When a (001) slab of CsTi2As2O (P4/mmm) (slab: large) is calculated with RPBE, the adsorption energy of CO by RPBE is -0.12 eV.
When a (001) slab of Nb12N13 (C2/m) is calculated with RPBE, the adsorption energy of CO by RPBE is -0.99 eV.
We ran RPBE on a (001) slab of KTi2As2O (I4/mcm) (slab: large) and found that its adsorption energy of CO by RPBE is -0.15 eV.
When a (100) slab of Ti3ON3 (I-43m) is calculated with RPBE, the adsorption energy of CO by RPBE is -0.27 eV.